First-principles data

orthorhombic Cs4SnTe2S2 [Cmm2] by PET-OMAD-S (machine-learned potential) (remark: doubtful: the cell and its end members may not have kept one structure) → energy of mixing from Cs4SnS4 and Cs4SnTe4 in the P-43m structure 19.87 meV/atom